Calculated properties

formula & space group & case & functional & remark & result \\
\hline
W$_{2}$C (tungsten carbide) & P$\bar{3}$1m, no. 162 & migration of the N interstitial, at rest N takes a site of C and pushes that atom out & DFT (r2SCAN) & not checked against measurements; the lowest interstitial has a host atom off its site, which may take a high barrier to reach; in the undisturbed crystal it would dissolve less, bind to vacancies more strongly and perhaps move faster; reaching this path from the most stable site may cost more & migration barrier for diffusion within the (001) plane (without zero-point energy) 0.99 eV; migration barrier for diffusion within the (001) plane (with zero-point energy) 0.97 eV \\
clean Si(100)-p(2×2) asymmetric-dimer surface after addition of 13.5 F/nm² & - & one impact of a neutral 75 eV Ar atom, incident along the normal, aimed at a point 0.1 Å from the highest Si atom, on a line that passes 1.30 Å from F 0.8 Å above the top and 1.50 Å from F 0.6 Å above the top, slab at 0 K & PBEsol molecular dynamics & not checked against measurements; one trajectory, not a mean & greatest depth of the Ar (below the host's highest atom, negative above it) -0.79 Å; greatest recoil energy of any of the slab's atoms 44.55 eV \\
clean adatom-covered Ge(111)-(2×2) surface & - & reaction PH2C(CH3)3(g) → PH2* + C(CH3)3* (dissociative adsorption; PH2 goes to the Ge rest atom and C(CH3)3 to the Ge adatom) at an adatom and the nearest rest atom (bare Ge and bare Ge), 1.66 nm² cell & HSE06-D3(BJ)//r2SCAN+rVV10 & r2SCAN+rVV10 missed its lab check on barriers & activation barrier (from the adsorbed state) 1.70 eV; transition-state energy (relative to the separated reactants) 0.62 eV; overall barrier (largest rise from any state to a later one) 1.70 eV \\
amorphous In-Ga-Zn oxide (In:Ga:Zn = 1:1:2) & - & Ga atom (bonded to 4 O; 3.17 Å from the defect) at an O vacancy with one H 3.1 Å away (charge -1; as H on metal; the missing O was bonded to 2 Ga and 1 Zn; the metals nearest to the vacant site are In at 1.8 Å, Zn at 2.1 Å, Ga at 2.7 Å, In at 3.0 Å and Ga at 3.1 Å) & DFT (r2SCAN) & such values missed their lab check; a learned potential made the glass; it may ionize in a larger cell; metals trap two of the electrons, and in HSE06 such forms are almost never as stable as charge +1 & quadrupole coupling C_Q of ⁷¹Ga -12.2 MHz; field-gradient asymmetry η 0.25 \\
initially bare Au(100), after adsorbing 5.9 I per nm² & - & removal of one surface atom as AuI3(g), 1.34 nm² cell & r2SCAN+rVV10 & not checked against measurements; an upper bound & removal energy (at the easiest site found, with any ligands taken from the surface) 4.80 eV \\
gas-phase dissociative ionization e⁻ + SePhCl → SePh⁺ + Cl + 2 e⁻ & - & - & r2SCAN-D4//ωB97X-D3(BJ) & not checked against measurements & thermochemical threshold energy at 0 K 10.58 eV \\
aminated monoclinic HfO2(001), with 3.8 bridging NH2 and 3.8 bridging OH per nm², then modified (added HF: 0.9 per nm²) & - & recoil ejection of Hf(NH3) from the surface, kick along the outward normal to the group Hf(NH3) as a whole, which has 5 Hf-O and 1 Hf-F bonds to the surface and whose Hf lies 2.72 Å below the highest atom, 1.06 nm² cell at 0 K & HSE06 on r2SCAN geometries & not checked against measurements & frozen-atom removal energy (to take neutral Hf(NH3) far away with every atom frozen) 24.79 eV \\
wurtzite AlN co-doped with Ca (16.7% of cation sites) and Ti (16.7% of cation sites) & - & (0001) film at -1% biaxial strain, one quasi-random Al32Ca8Ti8N48 cell, uniform polarization reversal through the layered hexagonal structure & DFT (r2SCAN) & not checked against measurements & switching barrier 412.0 meV per formula unit; energy of the reversed state relative to the start, with the dopants left in place -4.6 meV per formula unit; spontaneous polarization (half the charge switched along c) 123.8 μC/cm² \\
surface reaction Ni(CH$_{3}$C(O)CHC(CH$_{2}$)O)(ads) → Ni(ads) + CH$_{3}$C(O)CHC(CH$_{2}$)O(ads) on Ni$_{2}$Al$_{3}$(10$\bar{1}$1) (Al termination) & - & - & RPBE//rev-vdW-DF2 & the saddle is mainly another motion than the bond's breaking & activation barrier from the adsorbed reactant 0.57 eV \\
unmodified RuAl (110) surface & - & ordered monolayer of the phosphonic acid C6H2F5O3P (R-PO(OH)2 → RPO3H* + ½ H2, R = pentafluorophenyl), 3.99 molecules per nm², 2 per cell & optB88-vdW on rev-vdW-DF2 geometries & this kind of calculation missed its lab check; r2SCAN+rVV10's magnetism here may be an artefact; such changes were mostly too negative; noisy by about 0.05 eV & change in work function on coating -0.38 eV \\
non-crystalline Ga-Zn oxide of metal composition Ga:Zn = 5:1 & - & nearest metal to an H on metal at an O vacancy holding two H (charge +2) & LAK on r2SCAN geometries & such values missed their lab check; a learned potential made the glass & size of the quadrupole coupling C_Q of ⁷¹Ga (mean over 8 sites where that is Ga) 19.9 MHz; size of the quadrupole coupling C_Q of ⁷¹Ga (lowest of 8 sites where that is Ga) 13.4 MHz; size of the quadrupole coupling C_Q of ⁷¹Ga (highest of 8 sites where that is Ga) 33.3 MHz; scatter (1σ) of the size of the quadrupole coupling C_Q of ⁷¹Ga (over 8 sites where that is Ga) 7.2 MHz \\
TS geometry for migration of atomic oxygen into the ScSi(010) surface terminated by Sc & - & axes c < a < b, the most weakly bound atom of an adsorbed layer of 5.2 O atoms/nm² (3 per cell), with the others left on the surface, between its most stable site on the surface and that up to 2.15 Å deep & rev-vdW-DF2 & - & largest displacement of a host atom (in the cell, from all its O atoms together) 0.30 Å; strain energy of the host lattice (in the cell, from all its O atoms together) 0.90 eV \\
reconstructed amorphous SiO$_{2}$ with F & - & one impact of a neutral 50 eV Ar atom, incident at 30° from the normal, on a line that passes 1.24 Å from O 2.6 Å below the top and 1.90 Å from Si 4.0 Å below the top, slab at 0 K, at the moment of the greatest force on the projectile & r2SCAN molecular dynamics & the slab is thin for this impact; one trajectory, not a mean; a learned potential made the glass & depth of the projectile (below the host's highest atom, negative above it) 2.09 Å \\
beta-Ga$_{2}$O$_{3}$ & - & substitutional Na on the Ga site (NaGa), charge -2, at a 6-fold site of Ga, Cs symmetry & PBEsol at r2SCAN's lattice & - & bond length Na-O (the shortest at the defect, 80-site cell, one k-point) 2.108 Å \\
F on O's site in amorphous InGaZnO4 of low density (5.24 g/cm³) & - & mean over sites & hybrid DFT (HSE06) & a learned potential made the glass; not checked against measurements & Fermi level, counted upwards from the conduction band minimum, at which the ion takes two electrons and parts into a neutral O vacancy and a distant ion (charge +1) 0.43 eV \\
a-SnO$_{2}$ & - & over 5 cells of 105 atoms & r2SCAN on r2SCAN+rVV10 geometries & a learned potential made the glass & computed median gap at Γ with tail states 1.22 eV \\
W_3 on TiN(111):NH, with NH in all sites of the next N layer & - & unreacted with the surface & r2SCAN+rVV10 & this method missed its lab check; rests on an intact structure that is metastable against reacting with the surface; an idealized termination & energy of the heaped or upright form less the flat-lying form -0.21 eV \\
SiH$_{3}$N(C(CH$_{3}$)(NCH(CH$_{3}$)$_{2}$))(CH(CH$_{3}$)$_{2}$)* → SiH$_{2}$N(C(CH$_{3}$)(NCH(CH$_{3}$)$_{2}$))(CH(CH$_{3}$)$_{2}$)* + H* on the Ni/Si-terminated NiSi(111) surface & - & - & optB88-vdW//rev-vdW-DF2 & the same calculation in rev-vdW-DF2 missed its lab check; a lower, chelated state may have been missed & activation barrier from the adsorbed reactant 0.33 eV \\
non-crystalline In-Zn oxide of metal composition In:Zn = 2:1 & - & O atom (bonded to 2 In and 1 Zn; 3.48 Å from the defect) at an O vacancy (charge 0; the missing O was bonded to 3 In and 1 Zn; nearest metals In at 1.6 Å, In at 2.1 Å, In at 2.4 Å, Zn at 2.7 Å and In at 3.7 Å) & DFT (r2SCAN) & such values missed their lab check; a learned potential made the glass; it may ionize in a larger cell & quadrupole coupling C_Q of ¹⁷O 4.49 MHz; field-gradient asymmetry η 0.19 \\
TiN(001)/amorphous HfO$_{2}$/TiN(001) & - & N atom (bonded to 6 Ti at 2.06 to 2.13 Å; 3.5 Å from the defect's centre; 2.1 Å into the electrode from the electrode's outer plane) at interstitial H (3.2 Å into the electrode from the electrode's outer plane) in a stack & r2SCAN ΔSCF & atoms' shifts narrowly missed their lab check; one small model of the interface; the stack has a lower, rebuilt form & core-level N 1s binding energy (from the Fermi level, calibrated to one measured line) 397.35 eV; core-level N 1s binding-energy shift (relative to the mean line inside the electrode without the defect) 0.22 eV \\
hydroxylated bixbyite In2O3(111), with 3.4 bridging OH per nm² & - & C atom (in C9H21O3Ti; bonded to 3 H and C; one of 6 alike) of the adsorbed product of the step O-H* + Ti(OiPr)4 → O-Ti(OiPr)3* + iPrOH, coverage 0.56 per nm² & r2SCAN ΔSCF on r2SCAN+rVV10 geometries & not checked against measurements; the product may have lower forms & core-level C 1s binding-energy shift (relative to C bonded to 3 H and C in gaseous Ti(OiPr)4) -0.76 eV; initial-state part of the C 1s shift (relative to C bonded to 3 H and C in gaseous Ti(OiPr)4) 0.07 eV; final-state (screening) part of the C 1s shift (relative to C bonded to 3 H and C in gaseous Ti(OiPr)4) -0.83 eV \\
hafnon (HfSiO$_{4}$) & - & substitutional Bi on the Si site (BiSi) & r2SCAN with HSE06 band edges & a further charge may be stable; the carriers may be the host's own; a charge may not be stable; this method missed its lab check & lowest stable charge -5 e \\
scission of the Si-N bond of Si(NH$_{2}$)$_{3}$-NH$_{2}$ (a Si3N4 model cluster) by OH⁻ in aqueous solution & - & 4 further explicit waters, etchant at 1 mol/L, associative path & ωB97M-V/C-PCM//B3LYP-D4 & this method missed its lab check; ωB97M-V's Si-N barriers are far below those from measured etch rates & Gibbs energy barrier at 25 °C (largest rise from the reactants or any minimum reached first) 70.7 kJ/mol; log10 of the Eyring rate per bond in s⁻¹ (25 °C, 1 mol/L of etchant) 0.4 \\
2H-AlN & - & substitutional Ge on the Al site complexed with substitutional Mg on the Al site (GeAl–MgAl), charge -1, spin 1/2, about C1 symmetry, nucleus: Al with 4 N at 1.86 to 1.91 Å, 3.15 Å from the atom with the most spin & PBEsol on HSE06 geometries & this charge is never the stable one & quadrupole coupling eQVzz/h of ²⁷Al 2.28 MHz; net spin on the atom (in its Voronoi cell) 0.009 electrons \\